According to DFT-r2SCAN, CrMoZr [Imma] has an elastic constant (C44) of 53.9 GPa, an elastic constant (C55) of 51.7 GPa and an elastic constant (C66) of 47.2 GPa.